First-principles data

## Sc3Zn8Al (space group R3m), Si substituting for Al, 1 in 4
r2SCAN+SOC results
remark: doubtful: it includes the strain energy of another functional's geometry
substitution energy E_sub: 0.58 eV

## Pd3Ag2Sn (space group P2/m), Pt atom occupying a Pd lattice site (next to 6 Ag, 4 Pd and 2 Sn), 1 of 12 replaced
vdW-DF2 results
remark: doubtful: it includes the strain energy of another functional's geometry
substitution energy E_sub: 0.16 eV

## cubic BaNbO3, Rh atom occupying a Nb lattice site, 1 of 7 replaced
r2SCAN results
substitution energy E_sub: 4.79 eV

## cubic HgTe (space group F-43m), Co atom occupying a Hg lattice site, 1 of 16 replaced
MS-PBEl results
remark: doubtful: it includes the strain energy of another functional's geometry
substitution energy E_sub: 0.49 eV